Q: What does HSE06 on r²SCAN geometries give for an O atom (bonded to 2 In, 1 Ga and 1 Zn; 3.17 Å from the defect) at an O vacancy holding one H (charge -1; as H on metal; the missing O was bonded to 1 In, 1 Ga and 1 Zn; nearest metals In at 1.9 Å, Ga at 2.1 Å, Zn at 2.1 Å, Ga at 2.8 Å and Ga at 3.2 Å) in amorphous InGaZnO4 (a-InGaZnO4) (remark: such values missed their lab check; a learned potential made the glass; it may ionize in a larger cell; metals trap two of the electrons, and in HSE06 such forms are almost never as stable as charge +1)?
A: The NQCC C_Q for ¹⁷O is -2.06 MHz.